Relaxed structures from a DFT study of P on Si's site near the interface of SiO2 on the polar faces of 4H-SiC

They can include metastable forms and reference structures, such as a clean host or a free molecule. Learned potentials proposed many of the starting structures, and made any amorphous part.

A periodic cell (C182H16O126PSi239, charge -1), relaxed in HSE06:
564
Lattice="10.6704 11.089 0 -11.524 11.089 0 -0.8096 0.6209 25.9901" pbc="T T T"
C -1.889 16.731 0.415
C 4.074 4.641 0.517
C 3.678 15.715 0.52
C -7.91 7.623 0.638
C 0.977 5.288 0.74
C -4.931 6.861 0.719
C 6.134 6.913 0.739
C 3.145 7.624 0.656
C -2.822 9.024 0.718
C 8.22 9.036 0.745
C -3.548 12.121 0.749
C -6.578 12.725 0.659
C 4.52 12.72 0.659
C 0.681 16.341 0.711
C 1.895 2.373 0.776
C -1.071 3.042 0.808
C -4.048 3.891 0.801
C -1.906 6.058 0.826
C 0.181 8.269 0.828
C -5.785 9.817 0.798
C 5.291 9.826 0.8
C 2.321 10.547 0.779
C -8.777 10.556 0.773
C -0.656 11.158 0.783
C 10.419 11.182 0.784
C 7.535 12.149 0.754
C 1.489 13.44 0.771
C -1.455 14.032 0.836
C -4.459 14.99 0.769
C -0.247 19.353 0.79
Si 2.757 5.849 1.188
Si -7.885 13.987 1.243
Si 3.215 13.984 1.24
Si 2.375 16.926 1.184
Si -6.214 8.087 1.343
Si -4.058 10.325 1.286
Si 7.011 10.347 1.292
Si -2.706 15.376 1.315
Si -5.757 16.227 1.295
Si 5.329 16.216 1.307
Si 1.464 19.892 1.34
Si 0.615 3.569 1.401
Si -2.348 4.31 1.409
Si -3.238 7.317 1.363
Si 4.849 8.105 1.356
Si 1.884 8.814 1.366
Si -1.113 9.478 1.393
Si -7.058 11.043 1.37
Si 4.028 11.048 1.377
Si -10.065 11.739 1.393
Si 1.038 11.737 1.392
Si -4.904 13.274 1.351
Si 6.172 13.271 1.371
Si 0.215 14.651 1.377
Si -0.596 17.594 1.35
P -3.71 18.435 1.387
Si -1.551 20.554 1.379
Si -0.22 6.57 1.454
Si -1.869 12.401 1.52
Si 9.208 12.444 1.513
C 2.75 5.84 3.138
C 2.337 16.932 3.137
C -3.219 7.317 3.247
C -6.217 8.072 3.227
C 4.857 8.084 3.236
C -4.063 10.31 3.204
C 7.019 10.329 3.21
C -7.061 11.036 3.248
C -4.926 13.244 3.238
C -7.9 13.987 3.17
C 3.198 13.988 3.171
C -2.779 15.457 3.223
C -5.794 16.206 3.193
C 5.306 16.203 3.209
C -0.666 17.652 3.24
C -3.712 18.465 3.246
C 1.474 19.89 3.23
C 0.622 3.604 3.278
C -2.357 4.353 3.28
C -0.221 6.565 3.306
C 1.895 8.806 3.252
C -1.101 9.515 3.276
C 4.029 11.041 3.257
C -10.056 11.753 3.271
C 1.041 11.753 3.273
C 9.175 12.474 3.346
C 6.165 13.247 3.255
C 0.203 14.694 3.267
C -1.532 20.605 3.259
C -1.921 12.463 3.354
Si 2.344 4.123 3.828
Si 4.448 6.346 3.826
Si -4.506 8.572 3.842
Si -6.208 14.48 3.839
Si 1.916 15.216 3.821
Si -4.078 16.693 3.824
Si 4.022 17.432 3.832
Si 1.054 18.153 3.826
Si 0.211 1.891 3.928
Si -0.65 4.839 3.903
Si -3.658 5.593 3.863
Si 1.497 7.07 3.862
Si -1.516 7.8 3.899
Si 6.56 8.6 3.858
Si -7.494 9.304 3.863
Si 3.592 9.314 3.879
Si 0.612 10.027 3.891
Si -2.374 10.747 3.913
Si 8.718 10.746 3.902
Si -5.35 11.521 3.861
Si 5.735 11.529 3.875
Si -8.338 12.266 3.858
Si 2.753 12.273 3.863
Si -0.216 12.987 3.921
Si -3.218 13.734 3.871
Si 7.871 13.72 3.9
Si 4.881 14.481 3.852
Si -1.079 15.933 3.864
Si -1.956 18.883 3.857
Si 0.186 21.107 3.875
C 2.343 4.125 5.739
C 4.451 6.347 5.731
C -4.509 8.566 5.742
C -6.212 14.473 5.741
C 1.917 15.216 5.735
C -4.083 16.693 5.727
C 4.026 17.435 5.735
C 1.058 18.161 5.732
C 0.199 1.896 5.801
C -0.654 4.847 5.78
C -3.656 5.596 5.754
C 1.492 7.073 5.756
C -1.514 7.805 5.78
C 6.571 8.581 5.756
C -7.493 9.304 5.759
C 3.598 9.31 5.771
C 0.616 10.031 5.785
C -2.377 10.752 5.791
C 8.717 10.754 5.783
C -5.355 11.507 5.755
C 5.736 11.513 5.766
C -8.341 12.262 5.761
C 2.753 12.266 5.767
C -0.227 12.987 5.798
C -3.228 13.727 5.76
C 7.868 13.721 5.779
C 4.883 14.474 5.752
C -1.082 15.939 5.755
C -1.95 18.894 5.75
C 0.19 21.117 5.771
Si -5.792 16.204 6.349
Si -3.669 18.423 6.349
Si 0.641 3.627 6.383
Si -2.371 4.36 6.377
Si 2.763 5.844 6.384
Si -0.216 6.577 6.375
Si -3.235 7.328 6.366
Si -6.215 8.068 6.37
Si 4.876 8.073 6.378
Si 1.902 8.8 6.395
Si -1.09 9.531 6.405
Si -4.085 10.278 6.397
Si 7.007 10.284 6.404
Si -7.061 11.026 6.386
Si 4.031 11.031 6.396
Si -10.043 11.754 6.4
Si 1.051 11.761 6.405
Si -1.948 12.488 6.378
Si 9.15 12.482 6.386
Si -4.936 13.23 6.368
Si 6.155 13.231 6.382
Si -7.909 13.982 6.384
Si 3.183 13.985 6.388
Si 0.211 14.721 6.371
Si -2.796 15.456 6.355
Si 5.3 16.203 6.363
Si 2.331 16.935 6.374
Si -0.65 17.666 6.353
Si 1.476 19.883 6.379
Si -1.519 20.615 6.388
C -3.237 7.335 8.241
C -2.795 15.45 8.239
C -5.797 16.204 8.236
C 5.298 16.204 8.246
C -0.642 17.673 8.235
C -3.666 18.425 8.229
C 0.645 3.628 8.26
C -2.367 4.358 8.255
C 2.759 5.843 8.282
C -0.212 6.583 8.251
C -6.213 8.067 8.266
C 4.88 8.067 8.271
C -9.192 8.797 8.273
C 1.904 8.799 8.285
C -1.088 9.536 8.288
C -4.086 10.282 8.289
C 7.011 10.286 8.294
C -7.064 11.022 8.284
C 4.031 11.025 8.292
C -10.045 11.759 8.29
C 1.05 11.762 8.295
C -1.949 12.483 8.254
C 9.148 12.481 8.259
C -4.943 13.218 8.254
C 6.152 13.219 8.265
C -7.91 13.975 8.284
C 3.185 13.977 8.288
C 0.216 14.72 8.252
C 2.33 16.934 8.275
C -1.516 20.623 8.275
Si -1.057 3.105 8.849
Si -1.936 6.117 8.825
Si -1.485 14.198 8.84
Si -4.532 14.95 8.826
Si 6.563 14.949 8.837
Si -2.364 17.207 8.813
Si 1.053 5.346 8.911
Si -4.935 6.834 8.888
Si -7.911 7.567 8.911
Si 3.186 7.567 8.919
Si 0.196 8.302 8.904
Si -2.803 9.048 8.903
Si -5.791 9.786 8.92
Si 5.306 9.787 8.923
Si -8.766 10.522 8.91
Si 2.329 10.525 8.918
Si -11.762 11.265 8.902
Si -0.666 11.27 8.906
Si -3.651 12.01 8.911
Si 7.446 12.01 8.918
Si -6.641 12.742 8.934
Si 4.453 12.744 8.941
Si -9.613 13.49 8.921
Si 1.48 13.494 8.921
Si -7.489 15.698 8.912
Si 3.604 15.7 8.914
Si 0.623 16.438 8.901
Si -5.362 17.923 8.882
Si -0.231 19.39 8.891
Si -3.23 20.137 8.897
C -1.044 3.093 10.708
C -1.936 6.122 10.672
C -1.472 14.184 10.702
C -4.542 14.938 10.677
C 6.555 14.938 10.686
C -2.363 17.211 10.663
C 1.051 5.342 10.819
C -4.933 6.832 10.784
C -7.905 7.568 10.817
C 3.191 7.568 10.823
C 0.193 8.296 10.793
C -2.803 9.047 10.797
C -5.79 9.785 10.824
C 5.307 9.786 10.827
C -8.77 10.524 10.799
C 2.326 10.525 10.806
C -11.766 11.274 10.794
C -0.67 11.276 10.797
C -3.647 12.013 10.822
C 7.45 12.014 10.827
C -9.616 13.498 10.827
C 1.48 13.501 10.828
C -7.486 15.698 10.82
C 3.61 15.7 10.821
C 0.623 16.433 10.812
C -5.36 17.92 10.779
C -0.234 19.384 10.783
C -3.23 20.135 10.792
C -6.645 12.74 10.864
C 4.452 12.741 10.87
Si -2.366 4.355 11.089
Si -2.793 15.445 11.082
Si -5.328 5.094 11.385
Si -0.259 6.561 11.395
Si -3.217 7.3 11.384
Si -9.202 8.799 11.412
Si 1.895 8.8 11.419
Si -1.085 9.544 11.393
Si -4.079 10.282 11.436
Si 7.018 10.281 11.437
Si -10.053 11.764 11.403
Si 1.043 11.767 11.406
Si -1.938 12.517 11.448
Si -4.919 13.255 11.444
Si -5.753 16.182 11.381
Si 2.335 16.934 11.448
Si -0.686 17.651 11.387
Si -3.643 18.389 11.379
Si -1.512 20.631 11.388
Si -1.511 1.425 11.451
Si 0.603 3.621 11.454
Si 2.764 5.843 11.451
Si -6.198 8.062 11.46
Si 4.9 8.061 11.461
Si -7.077 10.999 11.477
Si 4.02 11 11.481
Si 6.177 13.255 11.45
Si -7.924 13.99 11.496
Si 3.172 13.992 11.498
Si 0.175 14.712 11.45
C -2.359 4.337 12.812
C -2.786 15.427 12.806
C -5.281 5.081 13.264
C -0.286 6.53 13.295
C -3.198 7.268 13.278
C -9.221 8.795 13.287
C 1.876 8.796 13.293
C -1.082 9.558 13.261
C -4.079 10.281 13.324
C 7.018 10.28 13.326
C -10.049 11.766 13.26
C 1.048 11.768 13.263
C -5.707 16.17 13.26
C -0.714 17.62 13.287
C -3.625 18.357 13.274
C -1.509 20.646 13.257
C -1.515 1.451 13.427
C 0.563 3.624 13.408
C 2.784 5.858 13.355
C -6.18 8.055 13.402
C 4.918 8.055 13.402
C -7.079 10.98 13.402
C 4.018 10.981 13.404
C -1.942 12.542 13.426
C -4.904 13.268 13.375
C 6.193 13.267 13.381
C 0.135 14.715 13.405
C 2.356 16.948 13.352
C -7.943 14.01 13.46
C 3.153 14.012 13.46
Si -0.905 4.791 13.84
Si -3.46 5.436 13.786
Si -1.503 7.814 13.84
Si -1.333 15.882 13.835
Si -3.887 16.525 13.781
Si -1.93 18.902 13.835
Si -2.743 2.881 13.87
Si -6.544 6.298 13.916
Si 4.555 6.298 13.915
Si 1.42 7.071 13.891
Si -10.482 10.044 13.877
Si 0.616 10.047 13.882
Si -2.37 10.776 13.923
Si 8.728 10.773 13.924
Si -3.17 13.971 13.865
Si 0.991 18.16 13.887
Si 0.223 1.871 13.989
Si 2.245 4.196 14.038
Si -4.435 8.527 13.954
Si 6.663 8.525 13.954
Si -7.545 9.214 14.03
Si 3.554 9.215 14.032
Si -5.356 11.521 13.962
Si 5.741 11.52 13.967
Si -8.366 12.235 13.961
Si 2.732 12.237 13.96
Si -0.204 12.963 13.99
Si -6.176 14.504 13.954
Si 4.92 14.505 13.957
Si 1.817 15.287 14.038
C -2.379 4.406 15.128
C -2.806 15.497 15.123
H 1.261 7.14 15.338
H 0.831 18.23 15.334
O -6.304 6.161 15.544
O 4.795 6.161 15.543
O -1.559 7.943 15.469
O -10.432 10.209 15.521
O 0.668 10.216 15.526
O -1.985 19.028 15.465
O 0.425 1.652 15.649
O -4.106 8.562 15.584
O 6.993 8.557 15.583
O -7.776 8.937 15.647
O 3.324 8.94 15.65
O -2.363 10.512 15.553
O 8.736 10.506 15.554
O -5.458 11.543 15.578
O 5.633 11.542 15.584
O -8.579 12.111 15.59
O 2.523 12.118 15.59
O -6.012 14.719 15.583
O 5.084 14.719 15.587
O 1.988 4.487 15.654
O 0 12.746 15.651
O 1.562 15.575 15.653
Si -2.611 9.002 16.118
Si -3.036 20.085 16.119
H -2.397 4.447 16.213
Si -10.002 11.624 16.218
Si 1.101 11.633 16.22
H -2.824 15.537 16.208
Si -6.339 16.003 16.512
Si 4.754 16.003 16.514
H -0.707 1.772 17.074
Si 2.398 5.139 17.088
O 2.441 6.753 17.082
Si -8.027 8.245 17.109
Si 3.072 8.25 17.111
Si -5.307 11.845 17.144
H -1.134 12.857 17.088
Si 1.968 16.223 17.091
O 2.015 17.838 17.081
Si 5.786 11.84 17.15
O -4.078 12.87 17.332
O 7.016 12.865 17.334
O -7.647 15.662 17.394
O 3.448 15.659 17.397
O -4.833 5.277 17.649
O -5.254 16.364 17.645
O -2.346 8.944 17.684
O -6.643 12.554 17.739
O -2.77 20.023 17.684
O -6.57 8.193 17.792
O 4.525 8.194 17.798
O -9.889 11.477 17.819
O 1.228 11.49 17.82
O 4.452 12.546 17.756
O -1.083 1.554 17.935
O -5.036 10.41 17.855
O 6.063 10.405 17.858
O -1.514 12.631 17.945
O -9.024 9.091 18.062
O 2.075 9.096 18.064
O 1.508 4.597 18.323
O 1.077 15.678 18.323
Si -2.919 13.247 18.394
Si 8.179 13.246 18.388
O -2.388 3.779 18.512
O -2.806 14.868 18.519
Si -5.526 9.075 18.636
Si 5.575 9.071 18.64
O -2.155 6.479 18.706
O -2.573 17.566 18.718
Si -2.711 7.988 18.929
Si -9.628 10.308 18.945
Si 1.485 10.321 18.945
Si -3.137 19.072 18.934
O -4.321 8.077 19.035
O -4.749 19.154 19.026
Si -6.976 13.31 19.138
Si -5.226 5.036 19.245
Si 4.117 13.307 19.153
Si -5.645 16.127 19.242
O -8.536 13.704 19.271
O 2.56 13.708 19.287
O -6.046 14.576 19.405
O 5.055 14.572 19.41
Si -2.408 5.074 19.486
Si -2.824 16.161 19.5
Si 1.886 3.722 19.649
H -6.276 5.933 19.715
O 0.077 10.024 19.668
Si 1.45 14.814 19.66
H -6.696 17.026 19.709
O -0.352 21.086 19.682
O -3.352 12.545 19.784
O 7.763 12.544 19.783
O -6.233 9.563 19.987
O 4.875 9.562 19.993
O -3.884 5.232 20.128
O -4.307 16.317 20.128
O 0.531 3.019 20.182
O -8.583 10.66 20.152
O 2.526 10.652 20.164
O 0.095 14.103 20.183
O -2.047 8.595 20.252
O -6.569 12.257 20.281
O 4.527 12.258 20.3
O -2.495 19.694 20.259
O -1.316 4.854 20.646
Si -7.038 10.77 20.671
Si 4.073 10.765 20.688
O -1.738 15.938 20.663
Si -1.007 9.688 20.819
Si -1.433 20.755 20.844
O 2.437 4.668 20.871
O 1.994 15.77 20.873
Si -0.509 3.603 21.291
O -1.854 10.972 21.31
O 9.263 10.975 21.321
Si 8.263 12.248 21.285
Si -2.85 12.252 21.287
Si -0.935 14.685 21.31
O -1.542 2.46 21.735
O -1.98 13.544 21.734
O 1.057 6.701 21.775
O 0.575 17.767 21.8
O -0.25 9.002 22.074
O -0.704 20.063 22.101
Si 1.664 5.25 22.181
O -6.575 10.686 22.218
O 4.556 10.673 22.233
O -4.176 12.022 22.207
O 6.937 12.03 22.205
Si 1.218 16.336 22.196
O 0.423 4.219 22.484
O 0.014 15.266 22.498
Si 0.185 7.628 22.776
Si -0.272 18.689 22.837
Si -5.469 11.526 23.074
Si 5.646 11.545 23.083
O -1.129 6.773 23.224
O -1.544 17.874 23.377
O 2.546 5.496 23.511
O 2.141 16.601 23.497
O -6.3 12.653 23.849
O 4.791 12.688 23.806
O 0.758 19.048 24.038
O -2.256 4.45 24.131
O 1.115 7.917 24.071
O 6.545 8.36 24.208
O -7.402 14.791 24.24
O 3.68 14.789 24.245
O -2.677 15.555 24.203
O -1.356 2.011 24.344
O -6.005 5.993 24.329
O 3.884 8.122 24.312
O -7.136 8.198 24.29
O -4.404 8.239 24.308
O -4.925 10.641 24.296
O -1.761 13.091 24.331
O -6.432 17.082 24.345
O -8.68 10.138 24.368
O 2.383 10.099 24.358
O -2.377 10.356 24.358
O 6.205 10.754 24.36
O -11.094 11.248 24.356
O 0.008 11.226 24.356
O -8.899 12.683 24.389
O 2.214 12.652 24.389
O -2.812 21.442 24.39
Si -1.501 5.865 24.501
Si -7.832 16.269 24.621
Si 3.262 16.269 24.62
Si -1.991 17.01 24.726
Si -5.766 7.512 24.843
Si 5.313 7.523 24.84
Si 2.412 8.548 24.801
Si -8.633 8.575 24.78
Si -7.441 13.296 24.766
Si 3.659 13.293 24.762
Si -3.776 9.669 24.854
Si 7.293 9.671 24.86
Si -9.592 11.326 24.924
Si 1.505 11.309 24.928
Si -1.457 11.611 24.91
Si 9.631 11.611 24.916
Si -2.3 3.114 25.077
Si -2.692 14.199 25.09
O -0.093 5.658 25.318
O -0.355 16.793 25.286
O -3.289 18.021 25.259
O -2.537 6.749 25.384
O -4.052 13.204 25.37
O 7.004 13.259 25.37
H 0.999 3.005 25.673
H -4.834 4.499 25.697
H -0.647 8.851 25.724
H -6.623 10.448 25.696
H 4.451 10.456 25.698
H 0.59 14.08 25.668
H -5.26 15.596 25.665
H -1.079 19.963 25.685
